When the point defect Cl(S) (3-fold site) in LiMn3S4F2 (P-3m1) (1 of 12 replaced) is calculated with r2SCAN+rVV10 (remark: doubtful: it includes the strain energy of another functional's geometry), the ΔE_sub is -0.56 eV.

We ran r2SCAN+rVV10 on Pt substituting for Co in ZrCo4Au (F-43m) (1 in 16) and found that its ΔE_sub is -0.86 eV.

When Ni substituting for Zn (site 4 of 4) in Ir3Zn7 (P-1) (1 in 21) is calculated with DFT-PBEsol, the ΔE_sub is -0.05 eV.

We ran DFT-PBEsol on the point defect Ta(Sc) in ScRhPt2 (P4/mmm) (1 of 8 replaced) and found that its ΔE_sub is 0.27 eV.

When the point defect Se(O) in ferroelectric lithium tantalate (1 of 24 replaced) is calculated with DFT-r2SCAN (remark: doubtful: the cell isn't fully relaxed), the ΔE_sub is 5.82 eV.

When the point defect Sn(Ru) in BiRuF6 (R-3) (1 of 4 replaced) is calculated with DFT-r2SCAN, the ΔE_sub is -2.29 eV.

When the point defect Al(Zn) (site 1 of 2) in CrZn6 (I4/mmm) (1 of 24 replaced) is calculated with vdW-DF-cx (remark: doubtful: it includes the strain energy of another functional's geometry), the ΔE_sub is -0.71 eV.

When the point defect Hf(V) in B2 VRu (1 of 16 replaced) is calculated with DFT-PBEsol, the ΔE_sub is -0.47 eV.

When the point defect P(Se) (site 3 of 3) in ordered CdSe0.75Te0.25 (Pm) (1 of 12 replaced) is calculated with DFT-PBEsol, the ΔE_sub is 1.90 eV.

When the point defect Ni(Cu) in chalcopyrite copper aluminum ditelluride (1 of 8 replaced) is calculated with MACE-MPA-0 (machine-learned potential), the ΔE_sub is 0.50 eV.

We ran DFT-r2SCAN on the point defect Cd(V) in CaV2O4 (Cmcm) (1 of 12 replaced) and found that its ΔE_sub is 3.02 eV.

We ran DFT-r2SCAN on the point defect Ga(Al) (next to 8 Al and 4 Nb) in Ti2NbAl5 (I4/mmm) (1 of 25 replaced) and found that its ΔE_sub is 0.14 eV.